[PBEsol + non-self-consistent spin-orbit coupling on rescaled r²SCAN geometries] PtAl2 (space group Fm-3m), free-standing 0.56 nm diameter [110] nanowire, 6 atoms per repeat, as Al4Pt2, 300 K, current along the wire (remark: not checked against measurements; partly reconstructed from the ideal cut): ballistic conductance (Fermi level shifted by -0.2 eV) = 2.05 G₀, ballistic conductance (Fermi level shifted by -0.1 eV) = 1.76 G₀, ballistic conductance (Fermi level shifted by +0.1 eV) = 3.90 G₀, ballistic conductance (Fermi level shifted by +0.2 eV) = 2.93 G₀
[rev-vdW-DF2//r²SCAN+rVV10] initially bare Co(0001), after adsorbing 9.5 H per nm², reaction H(g) → H(surface), 0.63 nm² cell (remark: r2SCAN+rVV10 missed its lab check): mean reaction energy (from zero up to this coverage) = -2.99 eV
[HSE06 ΔSCF on HSE06+D3(BJ) geometries] amorphous HfO2 on monolayer WS2, O atom (bonded to 2 Hf at 1.93 to 1.96 Å with an angle of 139°; 3.7 Å from the defect's centre; 6.6 Å into the amorphous HfO2 from the other interface) at an O vacancy (charge 0; 6.2 Å into the amorphous HfO2 from the interface) in a stack (remark: atoms' shifts narrowly missed their lab check; one small model of the interface): core-level O 1s binding-energy shift (relative to the mean line inside the amorphous HfO2 without the defect) = -0.64 eV
[PBE0-D3(BJ)/SMD//B3LYP-D4] hydrolysis of the Ge-Ge bond in GeH2(GeH3)-GeH3 (a cluster model of germanium) in aqueous solution, 6 further explicit waters, in pure water, direct path with no adduct (remark: this method missed its lab check; in ωB97M-V/SMD it lies below a neighboring minimum, so is no barrier from that side): Gibbs energy of the second transition state relative to the separated reactants (H transfer, 25 °C) = 147.4 kJ/mol
[DD-r²SCAN] monoclinic zirconia (space group P2_1/c), O_i defect, net spin 1 μB at charge -1 and 0 μB at charge -2 (remark: one charge is never the lowest (negative U); the host also self-traps holes; such values missed their lab check): emission width at 0 K (hole capture at charge -2) = 0.55 eV
[optB86b-vdW] a bilayer of ZrSSe (S-Zr-Se from the bottom) on HfSe2 in AbC BcA stacking, sites lettered from the bottom, anions in capitals, strained to a common lattice (remark: not checked against measurements): valence band maximum relative to the vacuum above = -5.675 eV, conduction band minimum relative to the vacuum above = -5.413 eV
[a mean-field microkinetic model on optB88-vdW//rev-vdW-DF2 (worse than guessing on published processes)] thermal ALD Mo on Mo(110), pulse sequence MoOF4 → CH3CH2I → H2, doses: 10 Pa for 2 s then 100 Pa for 10 s then 100 Pa for 10 s, with 5 s purges (remark: this model missed its lab check; saturation is unsure, as dense layers rebuild the surface; self-limited growth): net Mo growth per cycle (300 °C) = 0.54 atoms/nm²
[HSE06 on r²SCAN geometries] cubic SrTiO3 (Pm-3m) with Ta on 6.25% of the Ti sites (1.0×10²¹ cm⁻³), periodic array of neutral dopants, at the undoped r2SCAN lattice, no spin-orbit coupling (remark: not checked against measurements; forms that distort the whole host were lower): dopant scattering potential for electrons (rms matrix element times cell volume, between states 0.80 Å⁻¹ apart and 0.09 eV from the band edge) = 8 eV Å³
[HSE06 on r²SCAN geometries] amorphous indium zinc oxide with an atomic In:Zn ratio of 1:2, O atom (bonded to 4 Zn; to 1 In and 3 Zn without the defect; 3.32 Å from the defect) at an O vacancy with one H 3.9 Å away (charge -1; as H on metal; the missing O was bonded to 1 In and 3 Zn; the metals nearest to the vacant site are In at 1.7 Å, Zn at 1.8 Å, In at 2.4 Å, In at 2.5 Å and Zn at 3.2 Å) (remark: such values missed their lab check; a learned potential made the glass; it may ionize in a larger cell; metals trap two of the electrons, and in HSE06 such forms are almost never as stable as charge +1; includes a lasting rearrangement of the glass): quadrupole coupling C_Q of ¹⁷O = -1.26 MHz
[optB88-vdW on rev-vdW-DF2 geometries] theta-TaN(0001) terminated by Ta, ordered monolayer of the phosphonic acid C4H11O3P (R-PO(OH)2 → RPO3H* + ½ H2, R = butyl), 3.36 molecules per nm², 1 per cell (remark: this kind of calculation missed its lab check; such changes were mostly too negative; noisy by about 0.05 eV; a packing that reacted further is lower, so the layer may not last): change in work function on coating = -2.93 eV
[r²SCAN with semicore states] amorphous In-Ga-Zn oxide (In:Ga:Zn = 1:1:4), Zn atom (bonded to 4 O at 1.91 to 2.05 Å), defect-free, quenched sample 5 (remark: such values missed their lab check; a learned potential made the glass): quadrupole coupling C_Q of ⁶⁷Zn = -17.3 MHz
[optB88-vdW//rev-vdW-DF2] SiH3CH3* → CH3* + SiH3* on PF3-precovered (2.6 nm⁻²) Ni/Si-terminated NiSi(111), 1.16 nm² cell (remark: the same calculation in rev-vdW-DF2 missed its lab check on clean surfaces' barriers; the clean surface was searched harder than the layer): energy of the transition state less that on the clean surface, both relative to the gas = 0.13 eV